| Crystal | Symmetry | System | Functional | Result |
|---|---|---|---|---|
| RbAu5 | P6/mmm | with the lattice vectors of BaAu5 | DFT-LDA | lowest optical phonon at the zone centre (negative if imaginary) 57.96 cm⁻¹ |
| Ru3RhAl4 | Im-3m | - | r²SCAN | lattice constant a 5.961 Å; density 8.062 g/cm³; mean distance to the nearest neighbour 2.581 Å |